Relaxed structures from a DFT study of these cases:
- bulk wurtzite Al0.67Sc0.33N; ordered alloy with zigzag chains of the rarer cation, stress-free
- bulk rock-salt TiN; stress-free
- a shorted capacitor of wurtzite Al0.67Sc0.33N (0001) between Ti-ended TiN(111) electrodes; 8 cation planes thick, ordered alloy with zigzag chains of the rarer cation, rock-salt TiN strained to fit the film, abrupt single-domain model

They can include metastable forms, forms that only their symmetry keeps from distorting, and reference structures, such as a clean host or a free molecule. Many lattices were held, and may come from another functional. Learned potentials proposed many of the starting structures, and made any amorphous part.

A periodic stack of film and electrode (32 Al, 72 N, 16 Sc and 32 Ti atoms), relaxed in r2SCAN+rVV10 with its third lattice vector free:
152
Lattice="5.6364 0 0 0 9.8101 0 0.1837 -4.8833 29.9862" pbc="T T T"
N 2.956 1.841 1.753
N 0.14 3.071 1.756
N 0.138 6.746 1.753
N 2.958 7.976 1.756
N 5.494 0.003 2.075
N 2.676 4.908 2.075
Sc 1.979 0.003 2.262
Sc 4.797 4.908 2.262
Al 4.705 1.695 2.449
Al 1.887 6.6 2.449
Al 1.887 3.217 2.45
Al 4.705 8.122 2.45
N 4.621 1.804 4.301
N 1.803 3.108 4.302
N 1.803 6.709 4.301
N 4.621 8.013 4.302
N 2.067 0.004 4.421
N 4.885 4.909 4.421
Sc 5.608 0.004 4.783
Sc 2.79 4.909 4.783
Al 2.848 1.673 4.919
Al 5.666 3.24 4.918
Al 0.03 6.578 4.919
Al 2.848 8.145 4.918
N 2.919 1.779 6.787
N 0.101 3.137 6.787
N 0.101 6.684 6.787
N 2.919 8.042 6.787
N 5.513 0.006 6.931
N 2.695 4.911 6.931
Sc 1.952 0.006 7.341
Sc 4.77 4.911 7.341
Al 4.705 1.68 7.392
Al 1.886 3.237 7.392
Al 1.887 6.585 7.392
Al 4.704 8.142 7.392
N 4.631 1.781 9.269
N 1.812 3.137 9.269
N 1.813 6.686 9.269
N 4.631 8.042 9.269
N 2.035 0.007 9.47
N 4.853 4.912 9.47
Sc 5.586 0.006 9.845
Sc 2.768 4.911 9.845
Al 2.85 1.69 9.892
Al 5.669 3.228 9.891
Al 5.668 6.595 9.892
Al 2.85 8.133 9.891
N 2.929 -1.777 11.763
N 2.929 1.788 11.763
N 0.111 3.128 11.763
N 0.111 6.693 11.763
N 5.514 0.005 11.982
N 2.696 4.91 11.982
Sc 1.978 0.005 12.325
Sc 4.796 4.91 12.325
Al 4.702 -1.687 12.399
Al 4.702 1.697 12.397
Al 1.884 3.218 12.399
Al 1.884 6.602 12.397
N 4.619 -1.794 14.265
N 4.62 1.803 14.264
N 1.801 3.111 14.265
N 1.801 6.708 14.264
N 2.06 0.005 14.467
N 4.879 4.91 14.467
Sc 5.585 0.005 14.768
Sc 2.767 4.91 14.768
Al 2.853 -1.681 14.906
Al 2.854 1.69 14.905
Al 5.671 3.224 14.906
Al 5.672 6.595 14.905
N 2.922 -1.799 16.789
N 2.923 1.812 16.787
N 0.104 3.106 16.789
N 0.104 6.717 16.787
N 5.45 0.008 16.853
N 2.632 4.913 16.853
Sc 1.916 0.008 17.344
Sc 4.734 4.913 17.344
Al 4.703 -1.642 17.388
Al 4.702 1.656 17.391
Al 1.885 3.263 17.388
Al 1.884 6.561 17.391
Ti 4.783 0.004 19.911
Ti 1.965 4.909 19.911
Ti 0.502 -2.465 19.95
Ti 3.334 -2.419 19.952
Ti 3.32 2.44 19.95
Ti 0.516 2.486 19.952
Ti 1.937 0.009 20.119
Ti 4.755 4.915 20.119
N 1.92 -1.641 21.184
N 4.747 -1.619 21.169
N 0.511 0.844 21.178
N 3.364 0.828 21.18
N 1.929 3.286 21.169
N 4.738 3.264 21.184
N 0.546 5.733 21.18
N 3.33 5.749 21.178
Ti 1.931 -3.259 22.414
Ti 4.75 -3.248 22.424
Ti 0.512 -0.804 22.419
Ti 3.348 -0.808 22.423
Ti 4.749 1.646 22.414
Ti 1.931 1.657 22.424
Ti 0.53 4.098 22.423
Ti 3.33 4.101 22.419
N 0.521 -2.439 23.715
N 3.337 -2.443 23.722
N 1.93 0.011 23.716
N 4.747 0.012 23.709
N 0.519 2.462 23.722
N 3.339 2.466 23.715
N 1.929 4.917 23.709
N 4.748 4.916 23.716
Ti 1.922 -1.628 25.001
Ti 4.748 -1.618 25.008
Ti 0.511 0.816 25.007
Ti 3.343 0.824 25.008
Ti 1.93 3.287 25.008
Ti 4.74 3.277 25.001
Ti 0.525 5.729 25.008
Ti 3.329 5.722 25.007
N 4.736 -3.259 26.215
N 3.335 -0.777 26.231
N 1.918 1.646 26.215
N 0.517 4.128 26.231
N 1.944 -3.266 26.257
N 0.506 -0.818 26.251
N 4.762 1.639 26.257
N 3.324 4.087 26.251
Ti 0.51 -2.468 27.422
Ti 3.348 -2.378 27.425
Ti 1.915 0.017 27.415
Ti 3.328 2.437 27.422
Ti 0.53 2.527 27.425
Ti 4.733 4.922 27.415
Ti 4.756 0.011 27.493
Ti 1.938 4.916 27.493
N 1.903 -1.765 29.048
N 4.721 3.14 29.048
N 4.728 -3.097 29.073
N 1.91 1.808 29.073
N 4.979 0.022 29.691
N 2.161 4.927 29.691
Al 2.977 -3.221 29.895
Al 5.791 -1.645 29.9
Sc 2.913 0.023 29.914
Al 5.796 1.684 29.895
Al 2.972 3.26 29.9
Sc 5.731 4.928 29.914

A periodic stack of film and electrode (32 Al, 1 H, 72 N, 16 Sc and 32 Ti atoms), relaxed in r2SCAN+rVV10 with its third lattice vector free:
153
Lattice="5.6364 0 0 0 9.8101 0 0.2367 -4.8865 30.0537" pbc="T T T"
N 0.14 3.067 1.75
N 0.138 6.751 1.749
N 2.953 1.849 1.762
N 2.954 7.971 1.761
N 5.487 0.004 2.141
N 2.669 4.91 2.096
Sc 1.981 0.005 2.195
Sc 4.793 4.909 2.204
Al 4.697 1.713 2.43
Al 1.879 3.222 2.433
Al 1.879 6.598 2.431
Al 4.697 8.105 2.43
N 4.611 1.829 4.287
N 1.794 3.114 4.291
N 1.794 6.706 4.289
N 4.611 7.99 4.287
N 4.883 4.91 4.434
N 2.054 0.005 4.536
Sc 5.559 0.005 4.662
Sc 2.791 4.91 4.736
Al 2.853 1.709 4.888
Al 5.667 3.249 4.9
Al 5.667 6.571 4.9
Al 2.853 8.112 4.888
N 2.929 1.799 6.769
N 0.112 3.13 6.779
N 0.113 6.689 6.779
N 2.929 8.02 6.769
N 5.477 0.005 6.889
N 2.694 4.91 6.926
Sc 1.908 0.004 7.005
Sc 4.772 4.91 7.29
Al 4.709 1.684 7.356
Al 1.894 3.243 7.376
Al 1.894 6.576 7.377
Al 4.71 8.136 7.356
H 3.115 0.006 8.828
N 2.211 0.005 9.322
N 4.664 1.75 9.258
N 1.832 3.13 9.263
N 1.833 6.69 9.263
N 4.664 8.069 9.257
N 4.874 4.91 9.431
Sc 5.695 0.005 9.78
Sc 2.793 4.91 9.83
Al 2.906 1.77 9.931
Al 5.69 3.236 9.887
Al 5.691 6.584 9.886
Al 2.906 8.051 9.932
N 2.951 -1.763 11.774
N 2.951 1.774 11.774
N 0.133 3.129 11.754
N 0.134 6.691 11.753
N 5.581 0.005 11.883
N 2.719 4.91 11.948
Al 4.749 -1.671 12.399
Sc 2.009 0.005 12.431
Al 4.748 1.682 12.4
Al 1.907 3.228 12.415
Sc 4.813 4.91 12.356
Al 1.907 6.593 12.415
N 4.658 -1.773 14.262
N 4.658 1.784 14.263
N 1.836 3.113 14.272
N 1.837 6.709 14.272
N 2.084 0.006 14.507
N 4.907 4.911 14.461
Sc 2.798 4.911 14.836
Sc 5.61 0.006 14.884
Al 5.703 3.221 14.935
Al 5.703 6.6 14.936
Al 2.892 -1.688 14.952
Al 2.891 1.7 14.952
N 2.962 -1.801 16.818
N 2.962 1.814 16.818
N 0.139 3.109 16.805
N 0.139 6.714 16.805
N 5.486 0.008 16.924
N 2.673 4.913 16.888
Sc 1.968 0.007 17.423
Sc 4.774 4.912 17.414
Al 4.739 -1.657 17.474
Al 4.739 1.671 17.477
Al 1.917 3.262 17.458
Al 1.917 6.564 17.462
Ti 0.551 -2.467 20.032
Ti 3.38 -2.43 20.031
Ti 4.825 -0.001 19.986
Ti 3.368 2.438 20.028
Ti 0.563 2.475 20.034
Ti 2.005 4.904 19.993
Ti 1.983 0.003 20.186
Ti 4.8 4.908 20.182
N 4.793 -1.625 21.244
N 1.975 3.28 21.245
N 1.966 -1.646 21.26
N 0.558 0.834 21.253
N 3.408 0.821 21.255
N 4.784 3.259 21.26
N 0.589 5.726 21.255
N 3.377 5.739 21.253
Ti 1.976 -3.267 22.49
Ti 4.795 -3.257 22.499
Ti 0.557 -0.81 22.495
Ti 3.393 -0.815 22.497
Ti 1.977 1.65 22.5
Ti 4.794 1.638 22.489
Ti 0.575 4.091 22.497
Ti 3.375 4.094 22.495
N 0.565 -2.446 23.789
N 3.382 -2.449 23.795
N 1.975 0.006 23.79
N 4.792 0.007 23.782
N 0.563 2.456 23.796
N 3.383 2.46 23.789
N 1.974 4.912 23.783
N 4.793 4.911 23.791
Ti 1.967 -1.633 25.071
Ti 4.792 -1.621 25.083
Ti 0.555 0.813 25.083
Ti 3.389 0.82 25.083
Ti 1.973 3.284 25.084
Ti 4.785 3.272 25.072
Ti 0.571 5.724 25.085
Ti 3.373 5.718 25.084
N 1.989 -3.271 26.334
N 4.781 -3.264 26.29
N 0.55 -0.824 26.324
N 3.379 -0.782 26.307
N 1.963 1.641 26.29
N 4.807 1.635 26.334
N 0.561 4.124 26.309
N 3.368 4.082 26.325
Ti 0.557 -2.474 27.494
Ti 3.392 -2.385 27.498
Ti 1.957 0.01 27.488
Ti 3.374 2.434 27.496
Ti 0.575 2.522 27.498
Ti 4.774 4.915 27.494
Ti 4.8 0.007 27.567
Ti 1.981 4.912 27.572
N 1.949 -1.76 29.132
N 4.766 3.146 29.138
N 4.771 -3.108 29.162
N 1.954 1.8 29.156
N 5.018 0.021 29.817
N 2.195 4.928 29.852
Al 3.016 -3.216 29.957
Al 5.833 -1.646 29.953
Sc 2.947 0.024 29.973
Al 5.838 1.685 29.951
Al 3.011 3.257 29.958
Sc 5.757 4.928 29.986
